Within transition-state theory on r2SCAN+rVV10, the reaction Se-Se + CH3OH → Se-OCH3 + H-Se of one molecule with one Se-Se bond in GeSe2 glass (at one 2.38 Å bond picked for a low transition state, with the attacked Se bonded to 1 Ge and 1 Se, and the leaving Se to 1 Ge and 1 Se at an angle of 96° to the bond) (remark: not checked against measurements; a learned potential made the glass; may be several orders of magnitude too high; a higher saddle may lie on the way; counted from a lower form of the glass; no tunnelling or back reaction) is found to have a base-10 logarithm of the per-bond reaction rate in s⁻¹ under equilibrium with the gas phase (p = 1 bar, T = 25 °C) of -20.1.
Within DFT-r2SCAN, vacancy-mediated migration of Co in dinickel silicide (Ni2Si) [Pnma] (Ni-site species + V_Ni pair, cell setting with b < a < c) (remark: not checked against measurements; activation energies built on it missed their lab check) is found to have a diffusion barrier along [010] of 1.27 eV, an upper bound on the migration barrier within the (100) plane of 1.52 eV, an upper limit on the migration energy for diffusion in all three dimensions of 1.79 eV and a peak energy of the highest impurity–vacancy exchange step, measured from the most strongly bound impurity–vacancy pair of 1.27 eV.
Within ωB97X-D3(BJ), the reactant-side complex (gas-phase ligand exchange, AlH2Cl + BH3 → AlH3 + BH2Cl) (S = 0) is found to have an entropy relative to the separated reactants at 298 K and 1 bar of -136.5 J/(mol K), a length of the extra aluminum-boron bond connecting the two reaction partners of 2.14 Å, a Mayer bond order for the additional inter-reactant Al-B bond of 0.40, a length of the extra hydrogen-boron bond connecting the two reaction partners of 1.29 Å, a Mayer bond order for the additional inter-reactant H-B bond of 0.52 and a sum of Hirshfeld charges on the atoms of the first reactant of 0.17 e.
Intact adsorbed PO(OMe)3 on (101)-oriented α-cristobalite SiO2 with a single-silanol surface concentration of 4.9 × 10¹⁴ cm⁻² (coverage = 0.61/nm2) was studied in r2SCAN on r2SCAN+rVV10 geometries, where its vacuum-level shift upon adsorption (vs. the adsorbate-free surface) equals -0.54 eV.
Within r2SCAN ΔSCF on r2SCAN+rVV10 geometries, a C atom (in C3H9Si; bonded to 3 H and Si; one of 3 alike) of reacted SiMe3F (split into C3H9Si (on O) and F (on Hf)) on hydroxylated monoclinic HfO2(-111), with 2.3 terminal OH and 2.3 bridging OH per nm² (coverage 0.76 per nm²) (remark: its lab check passed, but had no case like this; other products may be lower) is found to have a C 1s BE (vs. E_vac of the adsorbate-free surface, one-point calibration to experiment) of 289.80 eV.
A Zn atom (bonded to 4 O; 3.10 Å from the defect) at an O vacancy with one H 2.2 Å away (charge -1; as H on metal; the missing O was bonded to 1 In and 2 Ga; the metals nearest to the vacant site are Ga at 1.0 Å, Ga at 1.8 Å, In at 2.7 Å, In at 3.0 Å and Zn at 3.4 Å) in amorphous In-Ga-Zn-O (In:Ga:Zn = 2:1:1) was studied in HSE06 on r2SCAN geometries (remark: such values missed their lab check; a learned potential made the glass; metals trap two of the electrons, and in HSE06 such forms are almost never as stable as charge +1), where its ⁶⁷Zn NMR quadrupolar coupling parameter C_Q equals 37.6 MHz.
Ru(C2H5)Cl3(a) → RuCl3(a) + C2H5(a), RuAl(110), Al/Ru termination was studied in RPBE//rev-vdW-DF2 (remark: this method puts whole depositions too far uphill), where its ΔrE for separately adsorbed species equals 0.52 eV.
Within finite-field PBEsol, those unreacted O-H bonds that were held in place (2 per cell) around the step O-H* + MoO2Cl2 → O-MoO2Cl* + HCl on hydroxylated monoclinic ZrO2(-111), with 4.5 bridging OH per nm² (1.3 nm² cell) (remark: not checked against measurements; the product may have lower forms; each bond is taken as a local mode) is found to have a summed IR stretch intensity (after the step, E ⊥ surface) of 6 km/mol.
Al(iPr-amd)I2 adsorbed on Al-terminated Ni2Al3(10-11) (iPr-amd: N,N'-diisopropylacetamidinate) was studied in detailed balance with unit sticking on optB88-vdW//rev-vdW-DF2 (remark: the same calculation in rev-vdW-DF2 missed its lab check on binding energies; some starts fell apart, so it may be short-lived), where its log10 k_des (s⁻¹) at 200 °C equals -3.8, its log10 k_des (s⁻¹) at 300 °C equals 0.4 and its log10 k_des (s⁻¹) at 400 °C equals 3.4.
Within rev-vdW-DF2, the band of the bend of CH bonded to two C and Mo (mixed with the C-C stretch of CH bonded to two C and Mo; bend of CH bonded to two C and two Mo; the higher in wavenumber of 2 such; one mode per cell) at the reacting site before the step C5H5* → C5H4* + H* (earlier: Cp is adsorbed alone) on bare Mo(110) surface (lateral cell size 1.1 nm²) (remark: such values missed their lab check in r2SCAN+rVV10) is found to have a harmonic vibrational wavenumber ν̃ of 1317 cm-1.
Within transition-state theory on PBEsol with r2SCAN+rVV10's prefactor, Ta/Ir(111) (single adatom, 3% biaxial tensile strain) (remark: not checked against measurements) is found to have a rate constant k_hop(25 °C) per path, easiest direction of 210 s⁻¹, a rate constant k_hop(100 °C) per path, easiest direction of 23000 s⁻¹, a rate constant k_hop(250 °C) per path, easiest direction of 4.6e+06 s⁻¹ and a rate constant k_hop(400 °C) per path, easiest direction of 8.7e+07 s⁻¹.
SiH3OCH(CH3)2 on a C54 TiSi2(131) surface terminated by both Si and Ti atoms (indexed with a < b < c) was studied in detailed balance with unit sticking on optB88-vdW//rev-vdW-DF2 (remark: the same calculation in rev-vdW-DF2 missed its lab check on binding energies; some starts fell apart, so it may be short-lived), where its log10 k_des (s⁻¹) at 200 °C equals -1.6, its log10 k_des (s⁻¹) at 300 °C equals 1.9 and its log10 k_des (s⁻¹) at 400 °C equals 4.2.